Calculated properties

At the LAK ΔSCF on r²SCAN geometries level, an O atom (of a hydroxyl; neighbours In at 2.05 Å (which has 5 O), In at 2.15 Å (6 O); H at 0.999 Å; 1.0 Å from the defect) at an O vacancy holding two H (charge +2; as one H on metal and a hydroxyl; the missing O was bonded to 3 In and 1 Zn; nearest metals Zn at 1.7 Å, In at 2.2 Å, In at 2.3 Å, In at 2.5 Å and Zn at 3.0 Å) in InGaZnO4 in the amorphous phase (remark: a learned potential made the glass; without the cell's charged background, about 0.2 eV higher per unit of positive charge) shows an O 1s core-level shift (CLS) from the mean O binding energy in the pristine film of 0.61 eV.
According to r²SCAN, C on Si's site next to Ge on Si's site in α-quartz SiO2 (P3221) (charge 0, C1 symmetry) has an average distance between the defect C atom and 4 neighboring O atoms of 1.392 Å and a total spin moment m_spin of 0 μ_B.
According to r²SCAN+rVV10, a free-standing (111) film of 5 cation layers cut from polar orthorhombic (Pca21) HfO2 (polar axis c, with 1 NH3 taken up on each face per 45 Å² cell) (remark: not checked against measurements) has an effective CN in cation plane 1, counted from the surface toward which the polarization points of 5.8, an effective CN in cation plane 2, counted from the surface toward which the polarization points of 6.7, an effective CN in cation plane 3, counted from the surface toward which the polarization points of 6.6, an effective CN in cation plane 4, counted from the surface toward which the polarization points of 6.6 and an effective CN in cation plane 5, counted from the surface toward which the polarization points of 6.0.
At the PBEsol ΔSCF on r²SCAN+rVV10 geometries level, a C atom (bonded to 2 H, C and Al, and to Mo of the surface; one of 3 alike) of intact adsorbed AlEt3 on pristine Mo(110) (coverage 0.89 per nm²) (remark: its lab check passed, but had no case like this; at best metastable, as a reacted form is lower) shows a C 1s core-electron binding energy (CEBE) from E_F on a scale anchored to one measured line of 283.68 eV.
According to r²SCAN+rVV10//rev-vdW-DF2, the reaction CHCNC* → CHC* + CN* on Ru(10-15) (remark: not checked against measurements) has a Δ_rE for separately adsorbed species of -1.85 eV.
At the r²SCAN + Boltzmann transport level, C54 TiSi2(001) roughened by 0.5 monolayer of its own atoms on random lattice sites (mean of 2 samples, 157 Å² surface cell, with a the shortest axis and c the longest) (remark: this method missed its lab check on pure metals; the bare face reconstructs in this cell) shows a degree of diffuse electron scattering, 1 - p (0 when purely specular) of 0.774, a current-direction-averaged slope of film resistivity versus inverse thickness per surface, thick-film limit of 12.72 μΩ cm nm, a thickness-normalised excess resistivity Δρ·d for one surface of a thick film, current in the [100] direction of 14.74 μΩ cm nm and a thickness-normalised excess resistivity Δρ·d for one surface of a thick film, current in the [010] direction of 10.69 μΩ cm nm.